Computed values

[r2SCAN] Ge2N6Sr5 (space group P2_12_12_1, no. 19): bulk modulus = 71 GPa
[r2SCAN+rVV10] barium yttrium oxide (BaY2O2) (space group I4/mmm, no. 139): bulk modulus = 36 GPa
[r2SCAN] europium manganese boride (EuMn2B6) (space group Immm, no. 71): bulk modulus = 186 GPa
[r2SCAN] La5N4 (space group I4/m): bulk modulus = 87 GPa
[r2SCAN] intermetallic FeCu3Al6 (space group P3m1, no. 156): bulk modulus = 116 GPa
[r2SCAN+rVV10] AlSb3SiZn (space group Cm, no. 8): bulk modulus = 58 GPa
[r2SCAN+rVV10] NiZnGa (space group P42/mmc): bulk modulus = 124 GPa
[r2SCAN] intermetallic Pd2Zn (space group Pnma, no. 62): bulk modulus = 166 GPa
[r2SCAN+rVV10] Ba6Pt3Bi (space group P21/m): bulk modulus = 30 GPa
[r2SCAN+U] strontium nickel cobalt oxide (Sr16Ni15CoO48) (space group Cm, no. 8): bulk modulus = 96 GPa
[r2SCAN] intermetallic Fe2Co2Al7 (space group I4/mmm, no. 139): bulk modulus = 162 GPa
[r2SCAN] copper indium aluminum telluride (Cu2InAlTe4) (space group I-4, no. 82): bulk modulus = 52 GPa
[r2SCAN] Ge32IrSi31 (space group P-43m, no. 215): bulk modulus = 85 GPa
[r2SCAN] intermetallic SrMg2Cu9 (space group P6_3/mmc, no. 194): bulk modulus = 98 GPa
[r2SCAN] chromium hafnium zirconium oxide (CrHf14ZrO32) (space group P1, no. 1): bulk modulus = 205 GPa
[r2SCAN] intermetallic CaAl5 (space group P6/mmm, no. 191): bulk modulus = 67 GPa